Simulation summary

Crystal, System, Method, Remark, Zero-point vibrational energy (ZPVE) [eV]
gaseous ScCp2(SH)⁻, "doublet, anion of: bis(cyclopentadienyl)(sulfanyl)scandium", ωB97X-D3(BJ), -, 4.802
gaseous SnMe3(NiPr2)⁻, "doublet, anion of: (diisopropylamido)trimethyltin", ωB97X-D3(BJ), the ion is at best metastable, 8.151
gaseous Mg(EtCp)(OH), name: (ethylcyclopentadienyl)(hydroxo)magnesium, ωB97X-D3(BJ), -, 4.174
gaseous SbMe2(NHtBu)⁺, "doublet, cation of: (tert-butylamido)dimethylantimony", ωB97X-D3(BJ), -, 5.779
gaseous Sc(NMe2)2(OH)⁺, "doublet, cation of: bis(dimethylamido)(hydroxo)scandium", ωB97X-D3(BJ), -, 4.762
gaseous Cu(thd)2, "name: bis(2,2,6,6-tetramethyl-3,5-heptanedionato)copper", ωB97X-D3(BJ), -, 15.498
gaseous NbCl5(SMe2)⁻, "doublet, anion of: pentachloro(dimethyl sulfide)niobium", ωB97X-D3(BJ), -, 2.303
gaseous Co(EtCp)F⁻, "triplet, anion of: (ethylcyclopentadienyl)fluorocobalt", ωB97X-D3(BJ), -, 3.821
gaseous TeH(NiPr2)⁺, "doublet, cation of: (diisopropylamido)hydridotellurium", ωB97X-D3(BJ), the ion is at best metastable, 5.541
gaseous NbCl4(OtBu)⁺, "doublet, cation of: (tert-butoxo)tetrachloroniobium", ωB97X-D3(BJ), the ion is at best metastable, 3.588
gaseous NbF4(OiPr), name: tetrafluoro(isopropoxo)niobium, ωB97X-D3(BJ), -, 2.942